[PBE+U] VI3O9 [P63]: E_form = -1.15 eV per atom